First-principles data

Within DFT (r2SCAN), ZnCdY (P-62m, No. 189) is found to have a resistivity times mean free path along worst axis of 37.0 ×10⁻¹⁶ Ω m².

Within r2SCAN+rVV10, Ag2BiSbTe4 (I-4m2) is found to have a resistivity times mean free path along worst axis of 104 ×10⁻¹⁶ Ω m².

HfNiRhPt (Pmmm) was studied in DFT (r2SCAN), where its resistivity times mean free path along worst axis equals 19.6 ×10⁻¹⁶ Ω m² and its spin polarisation of current equals -17 %.

Within DFT (r2SCAN), Ba3Pd3Zn (Cmcm) is found to have a resistivity times mean free path along worst axis of 38.3 ×10⁻¹⁶ Ω m².